NiAl (space group P213) was studied in DFT-PBE, where its lowest optical phonon at the zone centre (negative if imaginary) equals 154.5 cm⁻¹.

Within DFT-PBE, GaSb is found to have a Vickers hardness (empirical estimate) of 4.359 GPa, a longitudinal speed of sound in a polycrystal of 3.986 km/s, a transverse speed of sound in a polycrystal of 2.333 km/s and an elastic Debye temperature of 247.9 K. Measurements on it find a microindentation hardness of 4.48 GPa, a longitudinal speed of sound of 4.26 km/s (298 K), a transverse speed of sound of 2.52 km/s and a Debye temperature of 265 K.

Within DFT-PBE, orthorhombic BaPbZr2O6 (space group Amm2) is found to have an electron effective mass of 0.67 electron masses.

Within DFT (LDA), a two-dimensional crystal of BSb (strained +1% along both in-plane axes) is found to have an ionization energy of 4.75 eV.

Within DFT (LDA), cubic Rb4Ca3CdCl12 (space group Im-3m) is found to have a calculated band gap of 4.41 eV.

Pt2NiCu3 (space group Cm) (-3% biaxial strain in the (001) plane, other dimensions held) was studied in EAM (force field), where its energy relative to the unstrained cell equals 30.23 meV/atom and its mean in-plane stress, positive in tension equals -14.70 GPa.

orthorhombic RuNbO4 (space group Cmmm) (-2.4% equibiaxial strain in (001)) was studied in DFT-PBE, where its magnetic moment equals 0.06 μB per atom.

A two-dimensional crystal of ScSb3Se2Te4 (+2.4% in-plane uniaxial strain perpendicular to the shortest lattice vector) was studied in DFT-HSE06 (remark: doubtful), where its ionization energy equals 5.23 eV.